DFT results

Within r2SCAN, CdSc2SnO6 in #146 is found to have a bulk modulus of 172 GPa.
Ga3AlPAs3 in P3m1 was studied in PBEsol, where its electron band mass equals 0.13 m_e.
Within mTASK, Cs2InH5 in #123 ([110] axis strained by +2%, remaining dimensions unchanged) (remark: doubtful: the differences between the cells may be largely numerical noise or rounding) is found to have an electron band mass of 0.59 m_e.
C20H16Cl4Cu4P4 in P-1 was studied in r²SCAN+rVV10 (remark: doubtful), where its harmonic mean of the directional hole effective masses equals 5.773 m_e.
BaGe3Te4 in #6 was studied in r2SCAN, where its calculated Eg equals 0.69 eV.
Within MS2, ZrAgGe in #129 is found to have a formation energy per atom of -0.56 eV atom⁻¹.
FeNi4Cu3 in P4/mmm was studied in MACE-MPA-0 (machine-learned potential), where its formation energy per atom equals 0.01 eV atom⁻¹.
Within PBEsol+DMFT, Rh3NiGa2 in #164 ([1-100] axis strained by -3%, remaining dimensions unchanged) is found to have a largest screened d-shell local moment in the paramagnetic phase of 0.540 μB, an instantaneous d-shell moment (maximum over sites) of 1.182 μB and a quasiparticle mass enhancement 1/Z of 1.793.
Within HSE06+D3, MgIn2SnO6 in #164 is found to have a calculated minimum direct band gap of 1.533 eV and a 50th-percentile optical transition energy of 9.641 eV.
BaLuP2O8 in #164 (at 8 GPa) was studied in HSE12s+SOC, where its V/N equals 14.2 Å³ per atom.
ScCuAl4Ge2 in #166 (+1.2% shear deformation between [0001] and [11-20]) was studied in r2SCAN, where its calculated Eg equals 0.00 eV.
Within PET-OMat-S (machine-learned potential), RuCrIr6 in #123 (remark: not the ground state) is found to have a Voigt–Reuss–Hill shear modulus of 203.7 GPa, an E_Hill of 503.5 GPa, a highest zone-center phonon frequency of the computed cell of 249.1 1/cm, a Poisson's ratio νH in the Hill approximation of 0.236, a longitudinal sound speed in the polycrystalline material of 5.541 km s⁻¹ and a polycrystalline transverse sound velocity of 3.257 km s⁻¹.